Simulation summary

PBE gives NbLi7O6 [R3] ((0001)-plane biaxial strain: +2%, cell clamped out of plane) a theoretical smallest direct gap of 3.929 eV.
r2SCAN gives zircon-type thorium orthogermanate (uniaxial strain ε = -3% along [100]) (remark: without LO-TO splitting) a top optical phonon of 851 cm-1.
PBE gives Ga2Pd2Sm [I4/mmm] a density of states within about 0.2 eV of the Fermi level of 1.990 states/eV per atom, a spin polarisation near the Fermi level of 68.23 % and a largest spin moment on one atom of 5.449 μB.
PBE predicts that AlCoZr [Amm2] has an energy of formation of -0.5 eV/atom.
PBEsol gives TiCrCN [Pmmm] a longest distance from Cr to its first shell of neighbours of 2.103 Å.
PBEsol predicts that Nb5Hf3C2N6 [Amm2] has a theoretical band gap of 0.0 eV.
LDA gives VInS2Se2 [Cm] (uniaxial strain ε = +2.25% along [001]) a net moment of 0.3 μB/atom.
rigid-ion Morse (force field) gives SnGeO4 [P21/c] a lowest optical phonon at the zone centre (negative if imaginary) of 84.59 cm⁻¹.
PBEsol predicts that Mg2Li2NP [R3m] has a mean electron mass of 0.19 m_e.
PBE gives SnZrSrBaO6 [P4/nmm] (remark: doubtful: it includes the strain energy of another functional's geometry) an energy relative to the F-43m order of 17.37 meV/atom.
GFN1-xTB (tight binding) gives an isolated sheet of lead monoselenide (under an in-plane biaxial strain of +2.4%) an energy relative to the unstrained cell of 15.20 meV/atom and a mean in-plane stress, positive in tension of 2.326 N/m.
PBEsol predicts that Sr2SnTiO6 [Fm-3m] has a density of 5.764 g/cm³, a mean distance to the nearest neighbour of 2.126 Å, a lattice constant a of 7.961 Å and a shortest distance from Sn to another atom of 2.038 Å.